First-principles data

r2SCAN-D4//ωB97X-D3(BJ) run on gas-phase dissociative ionization e⁻ + InMe2(OSiMe3) → InMe(OSiMe3)⁺ + CH3 + 2 e⁻ (remark: not checked against measurements) finished: thermochemical threshold energy at 0 K = 8.80 eV
PBE0-D3(BJ)//ωB97X-D3(BJ) run on the gas-phase dissociative electron attachment e⁻ + 4-CF3C6H4NH2 → C6H6N (SMILES Nc1cc[c]cc1) + CF3⁻, parent molecule: 4-(trifluoromethyl)aniline (remark: not checked against measurements) finished: thermochemical threshold energy at 0 K = 3.19 eV
PBE0-D3(BJ)//ωB97X-D3(BJ) run on gas-phase dissociative ionization e⁻ + SeCl(SMe) → Se(SMe) + Cl⁺ + 2 e⁻ (remark: not checked against measurements) finished: thermochemical threshold energy at 0 K = 15.37 eV
B2GP-PLYP-D3(BJ)//ωB97X-D3(BJ) run on gas-phase SiH3⁺ production via e⁻ + SiH3(SH) → SiH3⁺ + SH + 2e⁻ (remark: not checked against measurements) finished: thermochemical threshold energy at 0 K = 11.67 eV
PBE0-D3(BJ)//ωB97X-D3(BJ) run on polar dissociation of [LiCl]2(g) into LiCl⁺ and LiCl⁻ by electron impact (remark: not checked against measurements) finished: thermochemical threshold energy at 0 K = 11.16 eV
CCSD(T)//ωB97X-D3(BJ) run on dissociative electron capture by gaseous PbH4 to give PbH3⁻ and atomic hydrogen (remark: not checked against measurements) finished: thermochemical threshold energy at 0 K = 0.62 eV
CCSD(T)//ωB97X-D3(BJ) run on reaction Zn(NH2)2(g) + e⁻ → Zn(NH2)⁻(g) + NH2(g) (remark: not checked against measurements) finished: thermochemical threshold energy at 0 K = 2.53 eV
PBE0-D3(BJ)//ωB97X-D3(BJ) run on gas-phase EI fragmentation HfF3(NH3) + e⁻ → [HfF2(NH3)]⁺ + F + 2e⁻ (remark: not checked against measurements) finished: thermochemical threshold energy at 0 K = 12.52 eV
CCSD(T)//ωB97X-D3(BJ) run on dissociative electron ionisation of isolated RuF(CO)2 (products: RuF(CO), CO⁺, 2 e⁻) (remark: not checked against measurements) finished: thermochemical threshold energy at 0 K = 16.22 eV
r2SCAN-D4//ωB97X-D3(BJ) run on the gas-phase dissociative electron attachment e⁻ + MgHEt → MgEt⁻ + H (remark: not checked against measurements) finished: thermochemical threshold energy at 0 K = 2.04 eV
ωB97M-V//ωB97X-D3(BJ) run on gas-phase dissociative ionization e⁻ + B(SiMe3)Cl2 → B(SiMe3)Cl⁺ + Cl + 2 e⁻ (remark: not checked against measurements) finished: thermochemical threshold energy at 0 K = 11.33 eV
B2GP-PLYP-D3(BJ)//ωB97X-D3(BJ) run on dipolar dissociation (DD) channel e⁻ + AsO(OH) → [OH]⁻ + [AsO]⁺ + e⁻ (gas phase) (remark: not checked against measurements) finished: thermochemical threshold energy at 0 K = 10.41 eV
r2SCAN-D4//ωB97X-D3(BJ) run on gas-phase ion-pair formation e⁻ + ZnCl(OEt) → ZnCl⁻ + OEt⁺ (rearranged) + e⁻ (remark: not checked against measurements) finished: thermochemical threshold energy at 0 K = 7.71 eV
r2SCAN-D4//ωB97X-D3(BJ) run on dissociative electron capture by gaseous AsH2Cl to give AsH2⁻ and atomic chlorine (remark: not checked against measurements) finished: thermochemical threshold energy at 0 K = 1.95 eV
r2SCAN-D4//ωB97X-D3(BJ) run on gas-phase dissociative electron attachment e⁻ + tBu-dad → (CH3)3CNCHCHN⁻ + tBu, parent molecule: 1,4-di-tert-butyl-1,4-diazabutadiene (remark: not checked against measurements) finished: thermochemical threshold energy at 0 K = 1.92 eV
r2SCAN-D4//ωB97X-D3(BJ) run on the gas-phase ion-pair formation e⁻ + AlH2(iPr) → AlH(iPr)⁺ + H⁻ + e⁻ (remark: not checked against measurements) finished: thermochemical threshold energy at 0 K = 9.30 eV
CCSD(T)//ωB97X-D3(BJ) run on gas-phase dissociative ionization e⁻ + EtNH2 → NHEt + H⁺ + 2 e⁻, parent molecule: ethylamine finished: thermochemical threshold energy at 0 K = 17.81 eV
CCSD(T)//ωB97X-D3(BJ) run on gas-phase reaction e + GaCl2(PH3) → GaCl(PH3) + Cl⁺ + 2e (remark: not checked against measurements) finished: thermochemical threshold energy at 0 K = 15.18 eV
CCSD(T)//ωB97X-D3(BJ) run on gas-phase reaction e + ScCl3(C2H4) → ScCl2(C2H4) + Cl⁺ + 2e (remark: not checked against measurements) finished: thermochemical threshold energy at 0 K = 17.59 eV
PBE0-D3(BJ)//ωB97X-D3(BJ) run on dissociative electron ionisation of isolated InO(OH) (products: InO, OH⁺, 2 e⁻) (remark: not checked against measurements) finished: thermochemical threshold energy at 0 K = 15.79 eV
PBE0-D3(BJ)//ωB97X-D3(BJ) run on the gas-phase dissociative ionization e⁻ + Ru(allyl)Br(CO)3 → RuBr(CO)3⁺ + allyl + 2 e⁻ (remark: not checked against measurements) finished: thermochemical threshold energy at 0 K = 10.44 eV
r2SCAN-D4//ωB97X-D3(BJ) run on gas-phase dissociative ionization e⁻ + GaMe2(hfac) → GaMe2⁺ + hfac + 2 e⁻, hfac: hexafluoroacetylacetonato (remark: not checked against measurements) finished: thermochemical threshold energy at 0 K = 10.85 eV
r2SCAN-D4//ωB97X-D3(BJ) run on gas-phase reaction e + RuFCl → RuCl + F⁺ + 2e (remark: not checked against measurements) finished: thermochemical threshold energy at 0 K = 22.65 eV
ωB97M-V//ωB97X-D3(BJ) run on gas-phase dissociative electron attachment e⁻ + BMe(NEtMe) → BMe + NEtMe⁻ (remark: not checked against measurements) finished: thermochemical threshold energy at 0 K = 3.42 eV